GeSi7C2 in R3m by HSE => atomic volume 16.3 Å³/atom
Sn4GeTe5 in I4 by GGA-PBEsol => atomic volume 30.2 Å³/atom
La6Sb3Se2S in C2/m, -1.5% [010] uniaxial strain by GGA-PBEsol (remark: without LO-TO splitting) => ω_max(Γ) 199 1/cm
Fe2TaZr in P4/mmm by PET-OMat-S (machine-learned potential) => enthalpy of formation -0.19 eV/atom
La2CaTe3 in P-3m1, under +1.8% shear between [0001] and [1-100] by HSE03 => lowest optical-branch frequency at the BZ center (negative for an imaginary mode) 69.40 1/cm
CdZnPt2Ba2 in C2/m by r2SCAN+SOC => density of electronic states g(E) within roughly 0.4 eV on either side of the Fermi level 0.436 states/eV per atom
ZnNaP in P-6m2 by GGA-PBEsol => lowest optical-branch frequency at the BZ center (negative for an imaginary mode) 115.7 1/cm
Sc3La2P4As in Imm2, +0.8% isotropic strain within the (010) plane by CHGNet 0.3.0 (machine-learned potential) (remark: without LO-TO splitting) => ω_max(Γ) 247 1/cm
AgNi4Zr in F-43m, +1.2% isotropic strain within the (001) plane by r2SCAN+SOC => atomic volume 13.1 Å³/atom
MgAg2GeTe4 in I-4 by PBEsol0 => calculated lowest direct bandgap 1.766 eV
LuLaNSeF in C2/m by PET-MAD-S 1.6 (machine-learned potential) => incompressibility 65 GPa
wurtzite InAs in P63mc, under uniaxial strain of +2% in the [11-20] direction, other dimensions fixed by GGA-PBEsol => lowest optical-branch frequency at the BZ center (negative for an imaginary mode) 39.21 1/cm
LaCu2InO4 in P-3m1 by GGA-PBEsol => elastic constant C13 92.86 GPa, elastic constant C33 244.4 GPa, elastic constant C44 10.59 GPa, Hill-averaged Poisson ratio 0.404, polycrystalline longitudinal sound velocity 4.966 km/s, aggregate shear-wave velocity VS 1.995 km/s
ZnHfN2 in I41/amd by SCAN+rVV10 => calculated lowest direct bandgap 2.132 eV
Ga7P3Bi2Sb2 in R3m by r2SCAN0+SOC => calculated lowest direct bandgap 0.505 eV
CdAu2SiS4 in I-42m by HSE => calculated energy band gap 1.18 eV